We ran DFT-r2SCAN on Li6NBr3 [P2_1/c, monoclinic] and found that its shear modulus is 13 GPa and its modulus of elasticity in tension is 33 GPa.

When TlY4S3 [P6_3/mmc, hexagonal] is calculated with DFT-r2SCAN, the shear modulus is 44 GPa and the modulus of elasticity in tension is 112 GPa.

When K2P2S6 [Immm, orthorhombic] is calculated with r2SCAN+rVV10, the shear modulus is 7 GPa and the modulus of elasticity in tension is 19 GPa.

We ran DFT-r2SCAN on Y3Zn2Ga9 [Immm, orthorhombic] and found that its shear modulus is 46.3 GPa and its modulus of elasticity in tension is 117 GPa.

When Y3ZnIn2 [P4/mmm, tetragonal] is calculated with DFT-r2SCAN, the shear modulus is 36 GPa and the modulus of elasticity in tension is 92 GPa.

We ran r2SCAN+rVV10 on NbTe4 [P4/mcc, tetragonal] and found that its shear modulus is 25 GPa and its modulus of elasticity in tension is 63 GPa.

We ran r2SCAN+rVV10 on InAsSe [Pnma] and found that its shear modulus is 13 GPa and its modulus of elasticity in tension is 33 GPa.

When ZnTaO3 [P-1, triclinic] is calculated with DFT-r2SCAN, the shear modulus is 48 GPa and the modulus of elasticity in tension is 132 GPa.

When NbNi12Sb3 [Pmm2, orthorhombic] is calculated with DFT-r2SCAN, the shear modulus is 62 GPa and the modulus of elasticity in tension is 169 GPa.

We ran DFT-r2SCAN on PbZrO4 [P2/c, monoclinic] and found that its shear modulus is 61 GPa and its modulus of elasticity in tension is 161 GPa.

When CuCd2GaTe4 [I-42m, tetragonal] is calculated with DFT-r2SCAN, the shear modulus is 19 GPa and the modulus of elasticity in tension is 50 GPa.

We ran r2SCAN+U on ScV2O6 [Cm, monoclinic] and found that its shear modulus is 32.7 GPa and its modulus of elasticity in tension is 80 GPa.